Computed values

Q: What does r2SCAN+rVV10 give for the reaction O-H* + MoCp2H2 → O-MoH2(C5H5)* + CpH (MoCp2H2 = bis(cyclopentadienyl)dihydridomolybdenum) on amorphous HfO2 with 6.7×10¹⁴ OH/cm² (1.19 nm² supercell) (remark: this method missed its lab check on barriers; one patch of a glass that a learned potential made)?
A: The reaction barrier from the adsorbed state is 2.07 eV and the ΔETS (vs. separated reactants) is 0.72 eV.